First-principles data

According to HSE06 on r2SCAN+rVV10 geometries, ZB AlN containing 12.5% gallium and 12.5% gadolinium (cation basis) (stress-free, one quasi-random Al36Ga6Gd6N48 cell) (remark: not checked against measurements; 4f levels left out) has a highest filled level relative to the wurtzite phase's (aligned at the anions) of -0.06 eV and a lowest empty level relative to the wurtzite phase's (aligned at the anions) of -0.27 eV.

At the DFT (r2SCAN) level, an O atom (bonded to 4 In; 2.73 Å from the defect) at an O vacancy holding one H (charge -1; as H on metal; the missing O was bonded to 3 In; nearest metals In at 1.7 Å, In at 1.9 Å, In at 2.2 Å, In at 3.3 Å and In at 3.7 Å) in a-In2O3 (remark: such values missed their lab check; a learned potential made the glass; the structure isn't a minimum in HSE06; it may ionize in a larger cell; metals trap two of the electrons, and in HSE06 such forms are almost never as stable as charge +1) shows a quadrupole coupling C_Q of ¹⁷O of 2.33 MHz and a field-gradient asymmetry η of 0.51.

According to PBEsol (partly with r2SCAN force constants) + T-matrix and Boltzmann transport, Re incorporated on the Mg sublattice in MgO in No. 225 (charge +2, 3 unpaired electrons, no free-carrier scattering, 1e20 defects/cm³) (remark: the same calculation in r2SCAN missed its lab check on dopants that give free carriers; the defect's scattering is probably a little low; leaves out scattering by the defect's spin or reorientation) has a mean phonon-defect scattering rate (2 THz) of 6.4 ns⁻¹, a mean phonon-defect scattering rate (3 THz) of 75 ns⁻¹, a mean phonon-defect scattering rate (4 THz) of 420 ns⁻¹, a mean phonon-defect scattering rate (6 THz) of 120 ns⁻¹, a mean phonon-defect scattering rate (8 THz) of 83 ns⁻¹ and a mean phonon-defect scattering rate (12 THz) of 190 ns⁻¹.

According to r2SCAN on r2SCAN+rVV10 geometries, a surface Cu atom (bonded to 8 Cu, and to Ge of the adsorbate; level with the adsorbate-free surface's top heavy atom) beside reacted GeH4 (split into GeH3 (on Cu) and H (on Cu)) on bare Cu(100) (coverage 0.99 per nm²) (remark: other products may be lower) has a Bader charge of Cu (ground state) of 0.00 e and a Bader charge of Cu (with the core hole, counting its charge) of 0.47 e.